Simulation summary

r2SCAN+rVV10 gives V_Hf× (next to 2 B and 4 C) in Hf4BC3 in Pm-3m (32-atom cell, chemical potentials of the pure elements) (remark: doubtful: it includes the strain energy of another functional's geometry) a formation energy of 9.23 eV.
r²SCAN predicts that the (11-20) surface of InGaTe in P3m1 (10.4 Å film) has a specific surface energy of 0.30 J/m².
PBEsol predicts that ZrAg2In in Fm-3m has a lowest q = 0 optical phonon frequency ν_opt (minus sign if imaginary) of 110.1 cm-1.
r²SCAN predicts that SrPdAgGe2 in I-4m2 has a lattice parameter along the a axis of 4.459 Å and a unit-cell parameter c of 10.34 Å.